[DD-RSH-CAM with spin-orbit coupling] ILaO (space group P4/nmm, no. 129): calculated DD-RSH-CAM direct–fundamental gap difference Eg,dir − Eg = 0.00 eV
[DD-RSH-CAM with spin-orbit coupling] IK (space group Fm-3m, no. 225): calculated DD-RSH-CAM direct–fundamental gap difference Eg,dir − Eg = 0.00 eV
[DD-RSH-CAM with spin-orbit coupling] Cl3KSn (space group P2_12_12_1, no. 19): calculated DD-RSH-CAM direct–fundamental gap difference Eg,dir − Eg = 0.29 eV
[DD-RSH-CAM with spin-orbit coupling] InCl (space group Cmcm): calculated DD-RSH-CAM direct–fundamental gap difference Eg,dir − Eg = 0.13 eV
[DD-RSH-CAM] AlLiS2 (space group P1, no. 1): calculated DD-RSH-CAM direct–fundamental gap difference Eg,dir − Eg = 0.03 eV